With r2SCAN+rVV10, we obtain for AgAlSn (F-43m) a DOS near E_F (about ±0.2 eV) of 0.298 states/eV per atom, an average Fermi velocity of 11.50 10⁵ m/s, a ħω_p (directional average) of 6.949 eV and a ⟨ρλ⟩ (orientational average) of 12.22 10⁻¹⁶ Ω m².

With r²SCAN, we obtain for TaNiGe2 (P4/mmm) an average volume per atom of 14.5 Å³ per atom.